Calculated properties

## CuAg5Au2 (Pbam)
DFT-r2SCAN results
CIELAB lightness L*: 92
CIELAB a*: 1
colour coordinate b*: 20
chroma C*: 20

## B2 YbMg
DFT-r2SCAN results
CIELAB lightness L*: 82
CIELAB a*: -1
colour coordinate b*: 5
chroma C*: 5

## AuSn4As3 (R3m)
r2SCAN+rVV10 results
CIELAB lightness L*: 69
CIELAB a*: 1
colour coordinate b*: -1
chroma C*: 2

## Sr2Pd2Al (C2/c)
DFT-r2SCAN results
CIELAB lightness L*: 83
CIELAB a*: -3
colour coordinate b*: 12
chroma C*: 12

## SrCu9Ge4 (I4/mcm)
DFT-r2SCAN results
CIELAB lightness L*: 84
CIELAB a*: -3
colour coordinate b*: 8
chroma C*: 9

## LaZr5 (P-6m2)
DFT-r2SCAN results
CIELAB lightness L*: 84
CIELAB a*: 0.00
colour coordinate b*: 2
chroma C*: 2

## ScCo2Ni4 (I4/mmm)
DFT-r2SCAN results
CIELAB lightness L*: 82
CIELAB a*: 2
colour coordinate b*: -1
chroma C*: 2

## Sc3Ir2Zn (Cmmm)
DFT-r2SCAN results
CIELAB lightness L*: 77
CIELAB a*: 0.00
colour coordinate b*: 10
chroma C*: 10

## Mg2Pd5GaSi2 (P4/mbm)
DFT-r2SCAN results
CIELAB lightness L*: 80
CIELAB a*: -6
colour coordinate b*: 9
chroma C*: 10

## SrNiSn (C2/m)
DFT-r2SCAN results
CIELAB lightness L*: 72
CIELAB a*: 3
colour coordinate b*: 7
chroma C*: 8

## Nb2NiRh (I4/mmm)
DFT-r2SCAN results
CIELAB lightness L*: 85
CIELAB a*: 1
colour coordinate b*: 7
chroma C*: 7

## Au2SbF8 (C2/m)
r2SCAN+rVV10 results
CIELAB lightness L*: 38
CIELAB a*: 34
colour coordinate b*: -26
chroma C*: 43

## HfMoAs4 (Cm)
DFT-r2SCAN results
CIELAB lightness L*: 76
CIELAB a*: 1
colour coordinate b*: 1
chroma C*: 1

## Ca2TaPt4Ge3 (P-4m2)
DFT-r2SCAN results
CIELAB lightness L*: 73
CIELAB a*: 1
colour coordinate b*: -3
chroma C*: 3

## Mg2Rh2B (Cmmm)
DFT-r2SCAN results
CIELAB lightness L*: 73
CIELAB a*: 0.00
colour coordinate b*: 4
chroma C*: 4

## Zr5Si3P (P63/mcm)
DFT-r2SCAN results
CIELAB lightness L*: 77
CIELAB a*: -1
colour coordinate b*: 5
chroma C*: 5

## ordered Hf0.5Zr1.5Rh (P4mm)
DFT-r2SCAN results
CIELAB lightness L*: 81
CIELAB a*: -1
colour coordinate b*: 4
chroma C*: 4

## BaCo6As4 (I4/mmm)
DFT-r2SCAN results
CIELAB lightness L*: 74
CIELAB a*: 3
colour coordinate b*: 7
chroma C*: 8

## pentlandite-type Co8RhS8
DFT-r2SCAN results
CIELAB lightness L*: 81
CIELAB a*: -3
colour coordinate b*: -2
chroma C*: 3

## Ti3NbIn2N2 (P3m1)
DFT-r2SCAN results
CIELAB lightness L*: 78
CIELAB a*: 0.00
colour coordinate b*: 3
chroma C*: 3

## BaAuGaGe2 (I-4m2)
DFT-r2SCAN results
CIELAB lightness L*: 80
CIELAB a*: -1
colour coordinate b*: 2
chroma C*: 3

## HfRhAl (P-62m)
DFT-r2SCAN results
CIELAB lightness L*: 77
CIELAB a*: -2
colour coordinate b*: -3
chroma C*: 3

## Sc3Bi (I4/mmm)
DFT-r2SCAN results
CIELAB lightness L*: 75
CIELAB a*: -3
colour coordinate b*: 6
chroma C*: 7

## Heusler LiRh2Si
DFT-r2SCAN results
CIELAB lightness L*: 76
CIELAB a*: 1
colour coordinate b*: 1
chroma C*: 2

## RuIrGaGe (F-43m)
DFT-r2SCAN results
CIELAB lightness L*: 74
CIELAB a*: 2
colour coordinate b*: -4
chroma C*: 4

## Y2Rh3Sn5 (Cmc2_1)
DFT-r2SCAN results
CIELAB lightness L*: 76
CIELAB a*: -1
colour coordinate b*: 1
chroma C*: 2

## NbAuZn2 (P4/mmm)
DFT-r2SCAN results
CIELAB lightness L*: 77
CIELAB a*: 4
colour coordinate b*: 0.00
chroma C*: 4

## ScHf3Zr3N8 (R-3m)
DFT-r2SCAN results
CIELAB lightness L*: 46
CIELAB a*: 19
colour coordinate b*: -4
chroma C*: 19

## CrNi5 (Cmmm)
DFT-r2SCAN results
CIELAB lightness L*: 85
CIELAB a*: 0.00
colour coordinate b*: 2
chroma C*: 2

## Y3Pt12Sb (P4/mmm)
DFT-r2SCAN results
CIELAB lightness L*: 79
CIELAB a*: -2
colour coordinate b*: -5
chroma C*: 6

## CaOs2P2 (I4/mmm)
DFT-r2SCAN results
CIELAB lightness L*: 70
CIELAB a*: -8
colour coordinate b*: 1
chroma C*: 9

## Ba2Mg3AlSn4 (P-4m2)
DFT-r2SCAN results
CIELAB lightness L*: 77
CIELAB a*: -2
colour coordinate b*: -5
chroma C*: 6